{"compound": "Zn₆HgMgS₄Se₄", "space_group": "Fmm2", "method": "MS2", "remark": "doubtful: it includes the strain energy of another functional's geometry", "excess enthalpy over a mechanical mixture of Pmm2 HgZn₃S₂Se₂ and Pmm2 MgZn₃S₂Se₂ [meV per atom]": -1.887}